DFT results

## gas-phase reaction BEtCl2 → BEtCl + Cl
a collision-limit estimate on CCSD(T)//PBE0-D3(BJ) results
remark: not checked against measurements
upper limit of log10 k∞ (k∞ in s⁻¹) at 200 °C: -38.2
upper limit of log10 k∞ (k∞ in s⁻¹) at 300 °C: -28.6
upper limit of log10 k∞ (k∞ in s⁻¹) at 400 °C: -21.8

## the gas-phase reaction SiH2(NCMe) → SiH2 + MeCN, NCMe: acetonitrile
a collision-limit estimate on r2SCAN-D4//PBE0-D3(BJ) results
remark: not checked against measurements
upper limit of log10 k∞ (k∞ in s⁻¹) at 200 °C: 4.0
upper limit of log10 k∞ (k∞ in s⁻¹) at 300 °C: 6.2
upper limit of log10 k∞ (k∞ in s⁻¹) at 400 °C: 7.7

## gas-phase reaction TaEt2 → TaEt + Et
a collision-limit estimate on CCSD(T)//PBE0-D3(BJ) results
remark: not checked against measurements
upper limit of log10 k∞ (k∞ in s⁻¹) at 200 °C: -13.6
upper limit of log10 k∞ (k∞ in s⁻¹) at 300 °C: -7.8
upper limit of log10 k∞ (k∞ in s⁻¹) at 400 °C: -3.7

## gas-phase reaction RuH2(CO)4 → RuH2(CO)3 + CO
a collision-limit estimate on ωB97M(2)//PBE0-D3(BJ) results
remark: not checked against measurements
upper limit of log10 k∞ (k∞ in s⁻¹) at 200 °C: 0.3
upper limit of log10 k∞ (k∞ in s⁻¹) at 300 °C: 3.5
upper limit of log10 k∞ (k∞ in s⁻¹) at 400 °C: 5.7

## gas-phase reaction Si(NH2)(OMe)3 → Si(NH2)(OMe)2 + OMe
a collision-limit estimate on ωB97M(2)//PBE0-D3(BJ) results
remark: not checked against measurements
upper limit of log10 k∞ (k∞ in s⁻¹) at 200 °C: -37.6
upper limit of log10 k∞ (k∞ in s⁻¹) at 300 °C: -27.7
upper limit of log10 k∞ (k∞ in s⁻¹) at 400 °C: -20.7

## the gas-phase reaction InH2(nPr) → InH2 + nPr
a collision-limit estimate on ωB97M(2)//PBE0-D3(BJ) results
remark: not checked against measurements
upper limit of log10 k∞ (k∞ in s⁻¹) at 200 °C: -9.9
upper limit of log10 k∞ (k∞ in s⁻¹) at 300 °C: -4.9
upper limit of log10 k∞ (k∞ in s⁻¹) at 400 °C: -1.5

## gas-phase reaction Rh(hfac)(chd) → Rh(chd) + hfac, chd: 1,3-cyclohexadiene, hfac: hexafluoroacetylacetonato
a collision-limit estimate on CCSD(T)//PBE0-D3(BJ) results
remark: not checked against measurements; a structure keeps a stray imaginary mode
upper limit of log10 k∞ (k∞ in s⁻¹) at 200 °C: -33.3
upper limit of log10 k∞ (k∞ in s⁻¹) at 300 °C: -23.6
upper limit of log10 k∞ (k∞ in s⁻¹) at 400 °C: -16.8

## gas-phase reaction SI → S + I
a collision-limit estimate on ωB97M-V//PBE0-D3(BJ) results
remark: not checked against measurements; spin-orbit coupling is treated only roughly
upper limit of log10 k∞ (k∞ in s⁻¹) at 200 °C: -8.3
upper limit of log10 k∞ (k∞ in s⁻¹) at 300 °C: -4.2
upper limit of log10 k∞ (k∞ in s⁻¹) at 400 °C: -1.4